Crystal & Space group & Case & Theory & Remark & l = 1 component of the spin population in the atom's PAW sphere [electrons] \\
\hline
monoclinic zirconia & - & defect pair of a silicon atom occupying a zirconium lattice site and hydrogen at an interstitial site (Si_Zr–Hᵢ), charge 0, spin 1/2, about C1 symmetry, nucleus: O with 3 Zr at 2.10 to 2.20 Å, 2.63 Å from the atom with the most spin & hybrid DFT (HSE06) & this charge is never the stable one & 0.019 \\
monoclinic hafnium oxide & - & defect pair of a tin atom occupying a hafnium lattice site and copper at an interstitial site (Sn_Hf–Cuᵢ), charge 0, spin 1/2, about C1 symmetry, nucleus: O with 2 Hf at 2.02 to 2.10 Å and 1 Sn at 2.15 Å, 2.15 Å from the atom with the most spin & hybrid DFT (HSE06) & this charge is never the stable one & 0.060 \\
α-alumina & R3̄c, rhombohedral & defect pair of a lanthanum atom occupying an aluminum lattice site and a zirconium atom occupying an aluminum lattice site (La_Al–Zr_Al), charge +2, spin 1/2, about C1 symmetry, nucleus: O with 4 Al at 1.83 to 1.97 Å, 2.73 Å from the atom with the most spin & hybrid DFT (HSE06) & - & 0.023 \\